{"formula": "adsorbed H on the stepped (10-15) face of Ru", "case": "the most weakly bound atom of an adsorbed layer of 9.9 H atoms/nm² (10 per cell), with the others left on the surface, most stable site", "xc": "rev-vdW-DF2", "height of H above the clean surface's top atoms [Å]": 0.43, "distance from H to the nearest Ru [Å]": 1.87, "distance from H to the nearest other H of the layer [Å]": 2.77, "Bader charge of H [e]": -0.22}
{"formula": "H substituting for one Si atom at a depth of 2.7 Å in Si-terminated IrSi(011)", "case": "axes b < a < c", "xc": "rev-vdW-DF2", "height of H above the clean surface's top atoms [Å]": -2.47, "displacement of H from the lattice site [Å]": 0.53, "distance from H to the nearest Ir [Å]": 1.77, "Bader charge of H [e]": -0.03, "largest displacement of a host atom [Å]": 0.92}